DFT results

We ran HSE on an O vacancy in amorphous Ga-Zn oxide (Ga:Zn = 1:1) (remark: a learned potential made the glass; probably too shallow; leaves out levels buried in the valence band) and found that its standard deviation over sites of the filled Kohn-Sham defect level (charge 0) is 0.34 eV.
When one H atom captured in an O vacancy in a-InGaZnO_x (In:Ga:Zn = 1:4:1) is calculated with DD-PBE0 (remark: a learned potential made the glass; not checked against measurements; leaves out levels buried in the valence band; some of its traps are shallow in r2SCAN, and may ionise in a larger cell), the standard deviation over sites of the filled Kohn-Sham defect level (charge -1) is 0.53 eV.
When one H atom captured in an O vacancy in a-InGaZnO_x (In:Ga:Zn = 5:1:3) is calculated with HSE06 (relaxed in HSE06) (remark: a learned potential made the glass; not checked against measurements; leaves out levels buried in the valence band; some of its traps are shallow in r2SCAN, and may ionise in a larger cell), the standard deviation over sites of the filled Kohn-Sham defect level (charge -1) is 0.22 eV.
We ran r²SCAN on H interstitial in 5:1:6 (In:Ga:Zn) amorphous In-Ga-Zn oxide (remark: a learned potential made the glass; not checked against measurements; leaves out levels buried in the valence band; some of its traps are shallow in r2SCAN, and may ionise in a larger cell) and found that its standard deviation over sites of the filled Kohn-Sham defect level (charge -1, as a hydroxyl beside two trapped electrons) is 0.22 eV.
We ran HSE on one H atom captured in an O vacancy in a-InGaZnO_x (In:Ga:Zn = 3:2:1) (remark: a learned potential made the glass; not checked against measurements; leaves out levels buried in the valence band; some of its traps are shallow in r2SCAN, and may ionise in a larger cell) and found that its standard deviation over sites of the filled Kohn-Sham defect level (charge -1) is 0.40 eV.
We ran HSE06 (relaxed in HSE06) on H interstitial in amorphous Ga-Zn-O (Ga:Zn = 1:2) (remark: a learned potential made the glass; not checked against measurements; leaves out levels buried in the valence band; some of its traps are shallow in r2SCAN, and may ionise in a larger cell) and found that its standard deviation over sites of the filled Kohn-Sham defect level (charge -1, as a hydroxyl beside two trapped electrons) is 0.37 eV.
When interstitial H in amorphous In-Ga-Zn oxide (In:Ga:Zn = 4:2:3) is calculated with HISS (remark: a learned potential made the glass; not checked against measurements; leaves out levels buried in the valence band; some of its traps are shallow in r2SCAN, and may ionise in a larger cell), the standard deviation over sites of the filled Kohn-Sham defect level (charge -1, as a hydroxyl beside two trapped electrons) is 0.57 eV.
When an O vacancy in amorphous In-Ga-Zn oxide (In:Ga:Zn = 1:1:4) is calculated with r²SCAN (remark: a learned potential made the glass; probably too shallow; leaves out levels buried in the valence band; some of its traps are shallow in r2SCAN, and may ionise in a larger cell), the standard deviation over sites of the filled Kohn-Sham defect level (charge 0) is 0.30 eV.
When H interstitial in amorphous In-Zn-O (In:Zn = 1:1) is calculated with HSE06 (relaxed in HSE06) (remark: a learned potential made the glass; not checked against measurements; leaves out levels buried in the valence band; some of its traps are shallow in r2SCAN, and may ionise in a larger cell), the standard deviation over sites of the filled Kohn-Sham defect level (charge -1, as a hydroxyl beside two trapped electrons) is 0.28 eV.
When one H trapped in an O vacancy in amorphous In2O3 is calculated with DD-PBE0 (remark: a learned potential made the glass; not checked against measurements; only 7 of 21 sites gave a value; leaves out levels buried in the valence band; some of its traps are shallow in r2SCAN, and may ionise in a larger cell), the standard deviation over sites of the filled Kohn-Sham defect level (charge -1) is 0.34 eV.
We ran HISS on a substitutional H on an O site in amorphous indium zinc oxide (In/Zn = 5/1) (remark: a learned potential made the glass; not checked against measurements; leaves out levels buried in the valence band; some of its traps are shallow in r2SCAN, and may ionise in a larger cell) and found that its standard deviation over sites of the filled Kohn-Sham defect level (charge -1) is 0.38 eV.
When interstitial H in amorphous In-Ga-Zn oxide (In:Ga:Zn = 10:1:1) is calculated with HSE06 (relaxed in HSE06) (remark: a learned potential made the glass; not checked against measurements; leaves out levels buried in the valence band; some of its traps are shallow in r2SCAN, and may ionise in a larger cell), the standard deviation over sites of the filled Kohn-Sham defect level (charge -1, as a hydroxyl beside two trapped electrons) is 0.31 eV.
When H interstitial in 2:3:1 (In:Ga:Zn) amorphous In-Ga-Zn oxide is calculated with r²SCAN (remark: a learned potential made the glass; not checked against measurements; leaves out levels buried in the valence band; some of its traps are shallow in r2SCAN, and may ionise in a larger cell), the standard deviation over sites of the filled Kohn-Sham defect level (charge -1, as a hydroxyl beside two trapped electrons) is 0.44 eV.
When oxygen vacancy in amorphous InGaZnO4 is calculated with HISS (remark: a learned potential made the glass; leaves out levels buried in the valence band; some of its traps are shallow in r2SCAN, and may ionise in a larger cell), the standard deviation over sites of the filled Kohn-Sham defect level (charge 0) is 0.48 eV.
We ran HSE06 (relaxed in HSE06) on one H atom captured in an O vacancy in a-InGaZnO_x (In:Ga:Zn = 2:1:2) (remark: a learned potential made the glass; not checked against measurements; leaves out levels buried in the valence band; some of its traps are shallow in r2SCAN, and may ionise in a larger cell) and found that its standard deviation over sites of the filled Kohn-Sham defect level (charge -1) is 0.26 eV.
We ran HSE06 (relaxed in HSE06) on one H atom captured in an O vacancy in a-InGaZnO_x (In:Ga:Zn = 2:1:1) (remark: a learned potential made the glass; not checked against measurements; leaves out levels buried in the valence band; some of its traps are shallow in r2SCAN, and may ionise in a larger cell) and found that its standard deviation over sites of the filled Kohn-Sham defect level (charge -1) is 0.30 eV.